{"formula": "Li2TlI3", "sg": "P-4m2, No. 115", "xc": "DFT (LDA)", "hole mass (harmonic mean over directions) [m_e]": 0.731}